DFT results

Within HSE06 on r2SCAN geometries, a Zn atom (neighbours O at 1.84, 1.98 and 2.02 Å; nearest metal Ga at 2.76 Å; 1.71 Å from the defect) at an O vacancy (charge +1; the missing O was bonded to 1 Ga and 3 Zn; nearest metals Ga at 1.7 Å, Zn at 1.7 Å, Zn at 2.2 Å, Zn at 2.6 Å and Zn at 2.9 Å) in a-InGaZnO (In:Ga:Zn = 1:1:4) (remark: a learned potential made the glass; this form is never the stable one in HSE06) is found to have a s-projected atomic spin population (PAW sphere) of 0.004 electrons, an on-site p spin magnetisation within the PAW radius of 0.029 electrons and a d-orbital spin population in the atom's PAW sphere of 0.025 electrons.

Within r2SCAN+rVV10, MoCl5 adsorbed on a full inhibitor layer of 1,3-diisopropylimidazol-2-ylidene (bound by IiPr → IiPr*; 0.9 per nm²) on amorphous Al2O3 with 7.2 OH per nm² (1.11 nm² cell) (remark: not checked against measurements; one patch of a glass that a learned potential made; the slab has a lower form) is found to have an adsorption energy for molecular (undissociated) adsorption, negative if favourable of -2.08 eV.

gaseous YI (name: yttrium monoiodide) was studied in PBE0-D3(BJ)//ωB97X-D3(BJ) (remark: not checked against measurements), where its ionization energy without geometry relaxation equals 6.20 eV, its adiabatic ionization potential equals 6.21 eV and its AEA equals 0.99 eV.

Within LAK on r2SCAN geometries, a Ga atom (bonded to 5 O; 2.38 Å from the defect) at interstitial H (charge -1; as a hydroxyl; nearest metals Ga at 2.4 Å, Ga at 2.5 Å, Ga at 2.5 Å, Ga at 2.8 Å and In at 2.9 Å) in a-In-Ga-O (cation ratio In:Ga = 1:1) (remark: such values missed their lab check; a learned potential made the glass; it may ionize in a larger cell; metals trap two of the electrons, and in HSE06 such forms are almost never as stable as charge +1; includes a lasting rearrangement of the glass) is found to have a ⁷¹Ga quadrupolar coupling constant C_Q of 16.1 MHz.

an adatom of Pd on free-standing pentagonal monolayer PdSe2 was studied in r2SCAN+rVV10 (remark: not checked against measurements), where its neutral defect formation energy referenced to fcc Pd equals 1.47 eV, its E_f (q = 0, Se-rich) equals 1.97 eV and its E_f (q = 0, Pd-rich) equals 1.47 eV.

Within r2SCAN+rVV10, polar orthorhombic (Pca21) HfO2 with Si on 3.12% of the cation sites (stress-free, one quasi-random Hf31SiO64 cell, single domain, axis 1 the long one and 3 along the polarization as counted from fluorite) (remark: not checked against measurements) is found to have a piezoelectric coefficient d33 of -2.1 pm/V, a piezoelectric coefficient d31 of -4.5 pm/V, a piezoelectric coefficient d32 of -1.7 pm/V, a piezoelectric coefficient d15 of -4.8 pm/V, a piezoelectric coefficient d24 of 11.6 pm/V and a d33,f piezo coefficient of a clamped thin film (c-axis direction) of -3.74 pm/V.

Within PBE0-D3(BJ)//ωB97X-D3(BJ), the gas-phase dissociative electron attachment e⁻ + Ge(OH)(dmamp) → Ge(OH)⁻ + dmamp (dmamp: 1-dimethylamino-2-methyl-2-propoxo) (remark: not checked against measurements) is found to have a minimum energy thermochemically required for the reaction at 0 K of 3.60 eV.

surface decomposition of CHC* to C2* + H* on the Si termination of tetragonal-phase MoSi2(112) was studied in rev-vdW-DF2 (remark: this method missed its lab check), where its barrier height from the adsorbed reactant to the transition state equals 2.07 eV.

MoO2Cl2 adsorbed on a full inhibitor layer of pivalic acid (bound by tBuCOOH → C5H9O* + O* + ½ H2; 2.6 per nm²), less one molecule per cell, on Mo (110), bare (1.54 nm² supercell) was studied in optB88-vdW//r2SCAN+rVV10 (remark: not checked against measurements), where its adsorption energy for molecular (undissociated) adsorption, negative if favourable equals -3.83 eV.

a ferroelectric Pca2_1 HfO2(001) film sandwiched between Ti-terminated TiN(111) electrodes under short-circuit conditions (8-cation-layer film, NaCl-type TiN coherently strained to it, single domain, atomically abrupt interfaces, cubic fluorite as the polarization reference) was studied in RPBE on r2SCAN+rVV10 geometries (remark: the same calculation in r2SCAN+rVV10 missed its lab check; includes any change in the interface's bonding), where its switching-induced shift of the electron injection barrier (P away from minus toward the electrode) equals 0.00 eV.

Within scalar-relativistic PBE0, an isolated pair of neutral S and In atoms (lowest electronic state found, relative to the separate atoms) (remark: not checked against measurements; the basis may hold a barely bound electron too tightly) is found to have a pair interaction energy at an interatomic distance of 0.45 Å of 1936.9 eV.

An In atom (bonded to 5 O; 3.86 Å from the defect) at an O vacancy holding one H (charge -1; as H on metal; the missing O was bonded to 1 In, 1 Ga and 1 Zn; nearest metals In at 2.0 Å, Zn at 2.1 Å, Ga at 2.6 Å, Ga at 3.2 Å and Zn at 3.5 Å) in a-InGaZnO (In:Ga:Zn = 1:2:1) was studied in HSE06 on r2SCAN geometries (remark: such values missed their lab check, which had only other elements; a learned potential made the glass; metals trap two of the electrons, and in HSE06 such forms are almost never as stable as charge +1; includes a lasting rearrangement of the glass; the sign means little, as η is near 1), where its indium-115 quadrupolar coupling C_Q equals 250 MHz.

A freestanding (010) thin film (t = 1.84 nm) of NiSi (Pnma, no. 62) (slab of 11 atomic layers, ordered O adlayer (3.5 atoms/nm²) on the top surface, 300 K, transport along [100], projected onto atomic spheres) was studied in r2SCAN meta-GGA, where its relative contribution of adsorbed oxygen to the ballistic conductance equals 0.6 %, its fraction of the ballistic conductance carried by layer 1 from the top (Ni/Si) equals 8.3 %, its fraction of the ballistic conductance carried by layer 2 from the top (Ni/Si) equals 7.8 %, its fraction of the ballistic conductance carried by layer 3 from the top (Ni/Si) equals 8.3 %, its fraction of the ballistic conductance carried by layer 4 from the top (Ni/Si) equals 8.8 % and its fraction of the ballistic conductance carried by layer 5 from the top (Ni/Si) equals 9.1 %.

An O atom (bonded to 3 Ga; to 4 Ga without the defect; 2.27 Å from the defect) at an O vacancy holding one H (charge +1; as H on metal; the missing O was bonded to 3 Ga; nearest metals Ga at 2.0 Å, Ga at 2.4 Å, Ga at 2.5 Å, Ga at 3.1 Å and Zn at 3.5 Å) in amorphous Ga-Zn oxide (Ga:Zn = 5:1) was studied in r2SCAN meta-GGA (remark: such values missed their lab check; a learned potential made the glass), where its ¹⁷O NMR quadrupolar coupling parameter C_Q equals 5.24 MHz and its EFG tensor asymmetry equals 0.14.

Within PBEsol on HSE06 geometries, a nitrogen interstitial (N(i)) in m-ZrO2 (charge -2, spin 1/2, about C1 symmetry, nucleus: O with 3 Zr at 2.04 to 2.15 Å, 2.51 Å from the atom with the most spin) (remark: this charge is never the stable one) is found to have a ¹⁷O Fermi contact term of -9.36 MHz, a ¹⁷O anisotropic HFCC A_aniso (A∥ = A_iso + 2A_aniso) of -8.43 MHz and a ∫(ρ↑ − ρ↓) dV over the atom's Voronoi cell of 0.053 electrons.

LiPtGa2 (Fm-3m, no. 225) (orientation-averaged, single crystal, diffuse surface scattering (p = 0)) was studied in RPBE + a Boltzmann size-effect model (remark: not checked against measurements; its bulk resistivity comes from a calculation that missed its lab check), where its ρ_film (5 nm, 295 K) equals 21.7 μΩ-cm, its ρ_film (10 nm, 295 K) equals 16.5 μΩ-cm, its ρ_film (20 nm, 295 K) equals 13.7 μΩ-cm and its ρ_film (50 nm, 295 K) equals 12.0 μΩ-cm.